Simulation summary

Zn2In3(100) surface (P4/mbm), 3.6 Å thin film by LDA (remark: doubtful) => density of states within about 0.2 eV of the Fermi level 0.639 states/eV per atom